According to r2SCAN+rVV10, HfSe3(001) with an AlP(110) overlayer has a work of separation of 0.349 J/m², a shortest distance across of 3.11 Å and an interface dipole of 0.817 eV. According to r2SCAN+rVV10, CsS(101) with a WO3(001) overlayer has a work of separation of 0.431 J/m², a shortest distance across of 2.95 Å and an interface dipole of 3.50 eV. According to r2SCAN+rVV10, K2S(111) with an In(101) overlayer (remark: this method failed a lab check: work of separation) has a work of separation of 0.533 J/m². At the r2SCAN+rVV10 level, AlN(10-10) with a Zn(0001) overlayer (remark: this method failed a lab check: work of separation) shows a work of separation of 1.33 J/m². At the r2SCAN+rVV10 level, P6422 TaSi2(10-11) on P2/c InTaO4(010) (remark: this method failed a lab check: work of separation) shows a work of separation of 1.74 J/m². At the r2SCAN+rVV10 level, BaSnO3(110) with a NbAs(101) overlayer, lattice match 2 (remark: this method failed a lab check: work of separation) shows a work of separation of 2.55 J/m². At the r2SCAN+rVV10 level, Si(110) with a ZnO(11-20) overlayer, lattice match 4 shows a work of separation of 2.31 J/m², a shortest distance across of 1.68 Å and an interface dipole of -0.646 eV. According to r2SCAN+rVV10, SnO2(101) with a PdCoO2(0001) overlayer (remark: this method failed a lab check: work of separation) has a work of separation of 3.23 J/m². According to r2SCAN+rVV10, CaP(10-10) with a BaMoO3(100) overlayer (remark: this method failed a lab check: work of separation) has a work of separation of 2.36 J/m². At the r2SCAN+rVV10 level, Ga4GeO8(20-1) with a TiN(100) overlayer (remark: this method failed a lab check: work of separation) shows a work of separation of 0.856 J/m². According to r2SCAN+rVV10, InSb(111)A with a Mg3Sb2(0001) overlayer has a work of separation of 0.906 J/m² and a shortest distance across of 2.84 Å. At the r2SCAN+rVV10 level, P-6m2 WN(10-12) on Cmcm TiSi2(010), fit 2 shows a work of separation of 4.93 J/m², a shortest distance across of 2.47 Å and a contact potential of -0.861 eV.